First-principles data

| Crystal | Symmetry | Case | Theory | Remark | Result |
|---|---|---|---|---|---|
| Sc5GeTe4 | I4/m | - | GGA-PBEsol | - | mean atomic volume 24 Å^3/atom |
| SnGe3O8 | C2/m | Fe substituting for Ge (site 2 of 2), 1 in 9 | r²SCAN+rVV10 | doubtful: it includes the strain energy of another functional's geometry | energy of substitution 1.8 eV |